Simulation summary

ZnAl2GeN4 (I-42m) was studied in G0W0@r2SCAN, with spin-orbit coupling where it matters, averaged at 300 K, over all directions, where its mean G₀W₀ electron effective mass equals 0.282 m₀. Within HSE06, TmY15O24 (C2) (remark: 4f levels left out) is found to have a computed E_g^dir of 5.68 eV and a computed E_g (with SOC) of 5.64 eV. Ni3Cu13 (C2/m) was studied in r2SCAN, where its total magnetic moment per atom equals 0.0 Bohr magnetons per atom. Ni4SnAs3 (P-6m2) was studied in r2SCAN, where its rigidity modulus equals 53 GPa and its Young's modulus equals 141 GPa. Pt3Cd2 (R32) was studied in r2SCAN, where its total magnetic moment per atom equals 0.0 Bohr magnetons per atom. The (0 4 1) face of CsDyCdTe3 (Cmcm) was studied in r2SCAN, where its surface energy γ equals 0.3 J/m2. Within Boltzmann equation in the hybrid HSE06, MnTiO3 (R3c) (temperature: 300) is found to have an average phonon broadening relative to mode frequency at 300 K from the BTE with the HSE06 hybrid functional of 2.60 % and a proportion of lattice thermal conductivity due to interband phonon tunnelling at 300 K (Boltzmann transport, HSE06) of 9.00 %. The (113) surface of Ti4V3Mn5 (Amm2) was studied in r2SCAN, where its surface energy γ equals 2.4 J/m2. AgMg2InTe4 (I-42m) was studied in ensemble Monte Carlo (on r2SCAN's valleys corrected by HSE06), where its drift velocity of electrons in an electric field of 20 kV/cm equals 1.108 10⁷ cm/s. Within r2SCAN, LiGe2N3 (Cmc21) is found to have a density ρ of 4.86 g/cm^3, a decomposition energy (negative if stable) of -120 meV/atom and a cohesive energy E_c of 4.40 eV/atom. Ba2NbVO6 (I4/mmm) was studied in r2SCAN (remark: the magnetic order is undecided), where its maximum atomic magnetic moment μ_max equals 1.42 μ_B, its magnetisation μ_0M equals 0.00 T and its magnitude of the spin polarisation of the Fermi-level density of states equals 0.00 %. Ag2IrO4 (C2/m) was studied in r2SCAN+DMFT at 600 K, paramagnetic, with an assumed rate for phonons (remark: with mostly assumed scattering), where its DMFT resistivity at 600 K equals 177 μΩ·cm and its DMFT Seebeck coefficient at 600 K equals -1.8 μV/K. Within r2SCAN, Ca8Fe3N8 (C2/m) is found to have a ΔE_f of -0.9 eV/atom. Within HSE06, TeSe4 (Cc) is found to have an assured valence-band density of states effective mass at the HSE06 level of 2.45 m₀ and a HSE06 mean in-plane hole mass of 0.585 m₀. Within r2SCAN, orthorhombic zinc tin nitride (Pna21) (temperature: 600, carriers: holes, doping: 19) is found to have an AMSET hole mobility along the second-best axis at 600 K of 8 cm² V⁻¹ s⁻¹, a Fröhlich scattering fraction for holes in the impurity-free crystal at 600 K of 90 %, an inverse hole lifetime due to polar phonons in the impurity-free crystal at 600 K of 111.6 per ps, a hole mobility at p = 10¹⁹ cm⁻³ and 600 K (AMSET) of 7 cm² V⁻¹ s⁻¹, an AMSET electrical conductivity at 600 K for a hole concentration of 10¹⁹ cm⁻³ of 12 S/cm and a maximum p-type power factor along the best axis at 600 K from AMSET of 18.0 μW/(cm K²). Within r2SCAN, Lu2IrGe2 (C2/m) is found to have a rigidity modulus of 61 GPa and a Young's modulus of 156 GPa.